Computed values

Crystal	Symmetry	Method	Remark	Energy relative to the P63/mmc phase [meV atom⁻¹]
MoRu3	Pmmn, no. 59	DFT-LDA	doubtful: it includes the strain energy of another functional's geometry	18.31
Rh3Sn	I4/mmm	HSE06 hybrid DFT	doubtful: it includes the strain energy of another functional's geometry	5.94